Calculations on an O atom (bonded to 3 In and 1 Ga; 2.40 Å from the defect) at interstitial H (charge -1; as a hydroxyl; nearest metals In at 2.5 Å, In at 2.6 Å, In at 2.7 Å, Ga at 2.8 Å and Ga at 3.1 Å) in amorphous InGaO_x (In/Ga = 2/1) with HSE06 on r2SCAN geometries (remark: such values missed their lab check; a learned potential made the glass; metals trap two of the electrons, and in HSE06 such forms are almost never as stable as charge +1; includes a lasting rearrangement of the glass) yield a ¹⁷O quadrupole coupling constant (C_Q) of -2.31 MHz. Calculations on an O atom (bonded to 1 In, 1 Ga and 2 Zn; 3.06 Å from the defect) at interstitial H (charge -1; as H on metal; nearest metals Zn at 1.7 Å, Ga at 2.0 Å, Zn at 2.0 Å, Ga at 3.1 Å and Zn at 3.2 Å) in amorphous In-Ga-Zn-O (In:Ga:Zn = 2:1:2) with LAK on r2SCAN geometries (remark: such values missed their lab check; a learned potential made the glass; usually not the lowest form at this charge) yield a ¹⁷O quadrupole coupling constant (C_Q) of 2.34 MHz. Calculations on an O atom (bonded to 2 In and 1 Zn; 3.20 Å from the defect) at an O vacancy (charge 0; the missing O was bonded to 1 In and 3 Zn; nearest metals Zn at 1.7 Å, In at 2.4 Å, Zn at 2.4 Å, Zn at 2.7 Å and Zn at 3.0 Å) in amorphous InZnO_x (In/Zn = 1/2) with HSE06 on r2SCAN geometries (remark: such values missed their lab check; a learned potential made the glass) yield a ¹⁷O quadrupole coupling constant (C_Q) of 5.27 MHz. Calculations on an O atom (bonded to 2 In and 1 Ga; 2.58 Å from the defect) at an O vacancy holding two H (charge 0; as two H on metals; the missing O was bonded to 1 In, 2 Ga and 1 Zn; nearest metals Ga at 2.0 Å, Ga at 2.2 Å, In at 2.3 Å, Zn at 2.8 Å and Ga at 3.4 Å) in amorphous In-Ga-Zn-O (In:Ga:Zn = 2:3:1) with HSE06 on r2SCAN geometries (remark: such values missed their lab check; a learned potential made the glass) yield a ¹⁷O quadrupole coupling constant (C_Q) of 5.16 MHz. Calculations on an O atom (bonded to 1 In and 2 Ga; 2.96 Å from the defect) at interstitial H (charge -1; as a hydroxyl; nearest metals Ga at 2.4 Å, In at 2.7 Å, In at 2.8 Å, Ga at 3.0 Å and Ga at 3.1 Å) in amorphous In-Ga oxide (In:Ga = 1:1) with HSE06 on r2SCAN geometries (remark: such values missed their lab check; a learned potential made the glass; it may ionize in a larger cell; metals trap two of the electrons, and in HSE06 such forms are almost never as stable as charge +1) yield a ¹⁷O quadrupole coupling constant (C_Q) of 4.50 MHz. With r2SCAN meta-GGA, we obtain for an O atom (bonded to 4 Zn; 3.07 Å from the defect) (the higher in coupling of 2 such) at interstitial H (charge -1; as H on metal; nearest metals Zn at 1.6 Å, Zn at 1.7 Å, Zn at 2.8 Å, Zn at 3.1 Å and Zn at 3.2 Å) in amorphous GaZnO_x (Ga/Zn = 1/5) (remark: such values missed their lab check; a learned potential made the glass; usually not the lowest form at this charge; includes a lasting rearrangement of the glass) a ¹⁷O quadrupole coupling constant (C_Q) of -1.72 MHz and a ηQ of 0.70. Calculations on an O atom (bonded to 2 In and 2 Zn; 3.35 Å from the defect) (the lower in coupling of 2 such) at an O vacancy (charge 0; the missing O was bonded to 1 In and 2 Zn; nearest metals Zn at 1.7 Å, In at 1.8 Å, Zn at 2.3 Å, Zn at 3.4 Å and Zn at 3.5 Å) in amorphous InZnO_x (In/Zn = 1/1) with HSE06 on r2SCAN geometries (remark: such values missed their lab check; a learned potential made the glass; the structure isn't a minimum in HSE06) yield a ¹⁷O quadrupole coupling constant (C_Q) of -1.31 MHz. Calculations on an O atom (bonded to 1 Ga and 2 Zn; 3.67 Å from the defect) at interstitial H (charge +1; as a hydroxyl; nearest metals Ga at 2.3 Å, Zn at 2.3 Å, Zn at 2.7 Å, Ga at 2.8 Å and In at 3.0 Å) in amorphous InGaZnO4 of low density (5.53 g/cm³) with LAK on r2SCAN geometries (remark: such values missed their lab check; a learned potential made the glass) yield a ¹⁷O quadrupole coupling constant (C_Q) of 5.58 MHz. With r2SCAN with semicore states, we obtain for an O atom (bonded to 4 Zn at 1.91 to 1.99 Å) in amorphous In-Zn oxide (In:Zn = 2:1) (defect-free, quenched sample 4) (remark: such values missed their lab check; a learned potential made the glass) a ¹⁷O quadrupole coupling constant (C_Q) of -1.09 MHz. With r2SCAN meta-GGA, we obtain for an O atom (bonded to 1 In, 1 Ga and 1 Zn; 3.61 Å from the defect) at an O vacancy (charge 0; the missing O was bonded to 2 Ga and 1 Zn; nearest metals Zn at 1.5 Å, Ga at 1.8 Å, Ga at 2.1 Å, Zn at 3.1 Å and Zn at 3.3 Å) in amorphous In-Ga-Zn-O (In:Ga:Zn = 1:1:2) (remark: such values missed their lab check; a learned potential made the glass; includes a lasting rearrangement of the glass) a ¹⁷O quadrupole coupling constant (C_Q) of -3.77 MHz and a ηQ of 0.87. With r2SCAN meta-GGA, we obtain for an O atom (bonded to 1 In, 2 Ga and 1 Zn; 3.26 Å from the defect) at an O vacancy holding one H (charge +1; as H on metal; the missing O was bonded to 2 In, 1 Ga and 1 Zn; nearest metals In at 2.0 Å, Zn at 2.1 Å, In at 2.4 Å, Ga at 3.0 Å and Ga at 3.3 Å) in amorphous In-Ga-Zn-O (In:Ga:Zn = 1:3:2) (remark: such values missed their lab check; a learned potential made the glass; the sign means little, as η is near 1) a ¹⁷O quadrupole coupling constant (C_Q) of -2.47 MHz and a ηQ of 0.98. Calculations on an O atom (bonded to 2 Ga and 1 Zn; 2.76 Å from the defect) at an O vacancy holding one H (charge -1; as H on metal; the missing O was bonded to 1 Ga and 3 Zn; nearest metals Zn at 1.7 Å, Ga at 1.7 Å, Zn at 1.8 Å, Zn at 2.1 Å and Zn at 3.7 Å) in amorphous GaZnO_x (Ga/Zn = 1/1) with HSE06 on r2SCAN geometries (remark: such values missed their lab check; a learned potential made the glass; it may ionize in a larger cell; metals trap two of the electrons) yield a ¹⁷O quadrupole coupling constant (C_Q) of 5.39 MHz. With r2SCAN with semicore states, we obtain for an O atom (bonded to 3 In and 1 Zn at 2.06 to 2.25 Å) in amorphous In-Zn oxide (In:Zn = 5:1) (defect-free, quenched sample 5) (remark: such values missed their lab check; a learned potential made the glass) a ¹⁷O quadrupole coupling constant (C_Q) of -3.64 MHz. Calculations on an O atom (bonded to 2 In and 1 Ga; 2.85 Å from the defect) at interstitial H (charge -1; as H on metal; nearest metals In at 2.0 Å, In at 2.0 Å, Zn at 2.6 Å, Zn at 3.0 Å and Ga at 3.2 Å) in amorphous In-Ga-Zn-O (In:Ga:Zn = 5:1:3) with LAK on r2SCAN geometries (remark: such values missed their lab check; a learned potential made the glass; usually not the lowest form at this charge; the sign means little, as η is near 1) yield a ¹⁷O quadrupole coupling constant (C_Q) of -2.88 MHz. Calculations on an O atom (bonded to 2 In and 1 Ga; 3.37 Å from the defect) at an O vacancy (charge 0; the missing O was bonded to 1 In, 2 Ga and 1 Zn; nearest metals In at 1.6 Å, Ga at 1.6 Å, Ga at 2.7 Å, Zn at 3.1 Å and Ga at 3.2 Å) in amorphous In-Ga-Zn-O (In:Ga:Zn = 3:2:1) with HSE06 on r2SCAN geometries (remark: such values missed their lab check; a learned potential made the glass; the structure isn't a minimum in HSE06) yield a ¹⁷O quadrupole coupling constant (C_Q) of 4.16 MHz. Calculations on an O atom (bonded to 3 Ga; 3.20 Å from the defect) at an O vacancy (charge +2; the missing O was bonded to 1 In and 2 Ga; nearest metals Ga at 2.2 Å, In at 2.3 Å, Ga at 2.7 Å, Ga at 2.9 Å and Ga at 3.3 Å) in amorphous InGaO_x (In/Ga = 1/5) with HSE06 on r2SCAN geometries (remark: such values missed their lab check; a learned potential made the glass) yield a ¹⁷O quadrupole coupling constant (C_Q) of 5.69 MHz.